## H-Ge(111) surface with each top Ge atom singly terminated, etch step (*Ge)3GeH + Br2(g) → (*Ge)2GeHBr + *GeBr (Br2 breaking the Ge-Ge back bond), 1.25 nm² cell
RPBE//r²SCAN+rVV10 results
remark: not checked against measurements; a ligand bridges two atoms, which the equation doesn't show; other bonds change too
reaction energy (from the separated reactants to the product): 0.34 eV

## reaction AlCl3F* → AlCl2F* + Cl* on Al-terminated D023-ZrAl3(110)
optB88-vdW//rev-vdW-DF2 results
remark: this method puts whole depositions too far uphill
reaction energy (each species adsorbed separately): -0.45 eV

## decomposition of surface-bound SiH3Cl to surface-bound SiH3 and Cl on Si-terminated TaSi2(10-12) bearing an Cl precoverage of 9.2 per nm², 1.53 nm² cell
r²SCAN+rVV10//rev-vdW-DF2 results
remark: not checked against measurements; the surface itself rearranges; the layer rearranges into a lower form than its reference; the layer rearranges into a higher form than its reference, and a lower one may exist; an adsorbed state may be short-lived; the layer has a lower arrangement that the search missed; may include a further rebuilding of the surface; the layer is metastable
reaction energy (each species adsorbed separately): 1.58 eV

## CH2CCH* dissociating to CH2C* + CH* on Mo/Si-terminated tetragonal MoSi2 (110)
RPBE//rev-vdW-DF2 results
remark: not checked against measurements
reaction energy (each species adsorbed separately): -0.81 eV

## α-cristobalite SiO2(101) with 4.9 single silanols per nm², reaction O-SiH2(NHtBu)* + OH → O-SiH(NHtBu)* + H2O (hydrogen abstraction by a radical; following O-H* + SiH2(NHtBu)2 → O-SiH2(NHtBu)* + tBuNH2; the grafted Si is bonded to one O of the surface), 1.63 nm² cell
HSE06-D3(BJ)//r²SCAN+rVV10 with a ωB97M-V cluster correction results
remark: not checked against measurements
reaction energy (from the separated reactants to the separated products): -1.14 eV
reaction energy (from the separated reactants to the adsorbed products, before desorption): -1.25 eV
desorption energy of the gaseous product: 0.10 eV

## amorphous Na2Si2O5, reaction Na-O + HF → Na-F + H-O of one molecule with one Na-O bond, at one 2.39 Å bond picked as typical, with the attacked Na bonded to 4 O, and the leaving O to 1 Si and 5 Na at angles of 80°, 81°, 105°, 117° and 155° to the bond
r²SCAN+rVV10 results
remark: this method missed its lab check on reaction energies; a learned potential made the glass; other bonds change too; the search is unsure in glasses with a metal; the molecule falls apart with no barrier
reaction energy (from the free gas and the empty glass, negative if favourable): -1.03 eV

## CH3CH2OH* → CH3CH2O* + H* on Ru(0001) with 3.1 nm⁻² of preadsorbed N,N'-dimethylacetamidinate, 1.59 nm² cell, Me-amd: N,N'-dimethylacetamidinate
r²SCAN+rVV10//rev-vdW-DF2 results
remark: not checked against measurements
reaction energy (each species adsorbed separately): -0.35 eV

## a-GeS2, reaction S-S + NH3 → S-NH2 + H-S of one molecule with one S-S bond, at one 2.06 Å bond picked as typical, with the attacked S bonded to 1 S and 1 Ge, and the leaving S to 1 S and 1 Ge at an angle of 94° to the bond
r²SCAN on r²SCAN+rVV10 geometries results
remark: the same calculation in r2SCAN+rVV10 missed its lab check on reaction energies; a learned potential made the glass; includes a lasting rearrangement of the glass
reaction energy (from the free gas and the empty glass, negative if favourable): 0.81 eV